Simulation summary

Sc6IrRh3Cu2 (Cm) was studied in DFT (PBEsol), where its ΔHf equals -0.8 eV per atom.

A Cs dopant on a K site (site 1 of 2) in RbK2BiI6 (R3) (on 1 of 8 sublattice sites) was studied in GW (G0W0 from r²SCAN), where its calculated largest gap near EF equals 4.938 eV and its calculated HOMO-LUMO gap equals 4.938 eV.

ordered PbS0.8Te0.2 (Immm) was studied in r2SCAN meta-GGA, where its hole effective mass mh* harmonically averaged over directions equals 0.128 m0.

Within r2SCAN meta-GGA, TaNi4P2 (P42/mnm) is found to have an a of 6.786 Å and a c-axis lattice parameter of 3.498 Å.

A (110)-oriented surface of Sr3PbTe4 (P4/mmm) (16.4 Å thin film) was studied in N12-SX, where its calculated Eg (direct) equals 2.010 eV.

Within r2SCAN meta-GGA, a (001)-oriented surface of KNaZnSe2 (C2/c) (5.4 Å thin film) is found to have a surface energy σ of 0.3 J/m².

A neutral As-on-In antisite (site 1 of 3) in In5As3Sb2 (C2/m) (30-atom cell) was studied in DFT (PBEsol), where its D(E) averaged from about 0.4 eV below to about 0.4 eV above EF equals 0.503 states/eV per atom.

Within optB86b-vdW, NaCaCrH6 (F-43m) is found to have a maximum atom-resolved spin moment of 2.758 μ_B.